DFT results

r2SCAN+rVV10 predicts that Ga₃PO₇ (112̄0) [R3m] on a LiO (101̄2) [P6₃/mmc] substrate has a work of separation (WoS) of 1.77 J m⁻², a shortest nearest-neighbor distance across the interface of 1.78 Å and a potential step due to the interface dipole of 2.01 eV.
r2SCAN+rVV10 predicts that Rh (110) [Fm3̄m] on a Ba₃V₂O₈ (011̄2) [R3̄m] substrate (remark: this method failed a lab check: work of separation) has a work of separation (WoS) of 0.98 J m⁻².
r2SCAN+rVV10 predicts that MgAu (100) [Pm3̄m] on a CoSi (100) [P2₁3] substrate has a work of separation (WoS) of 2.34 J m⁻², a shortest nearest-neighbor distance across the interface of 2.37 Å and a contact potential difference of 0.19 eV.
r2SCAN+rVV10 gives NiSb (0001) [P6₃/mmc] on a TlInTe₂ (211) [I4/mcm] substrate (remark: this method failed a lab check: work of separation) a work of separation (WoS) of 1.49 J m⁻².
r2SCAN+rVV10 gives NiMnSb (100) [F4̄3m] on a LaTe (100) [Fm3̄m] substrate a work of separation (WoS) of 2.03 J m⁻², a shortest nearest-neighbor distance across the interface of 2.23 Å and a contact potential difference of 1.00 eV.
r2SCAN+rVV10 gives SrHg (100) [Pm3̄m] on a RuAl (100) [Pm3̄m] substrate a work of separation (WoS) of 2.87 J m⁻², a shortest nearest-neighbor distance across the interface of 2.66 Å and a contact potential difference of -0.50 eV.
r2SCAN+rVV10 gives FePt (101) [P4/mmm] on a Na (110) [Im3̄m] substrate a work of separation (WoS) of 1.55 J m⁻², a shortest nearest-neighbor distance across the interface of 2.84 Å and a contact potential difference of 1.95 eV.
r2SCAN+rVV10 gives BP (110) [F4̄3m] on a LaScO₃ (100) [Pnma] substrate a work of separation (WoS) of 1.94 J m⁻², a shortest nearest-neighbor distance across the interface of 1.46 Å and a potential step due to the interface dipole of 2.33 eV.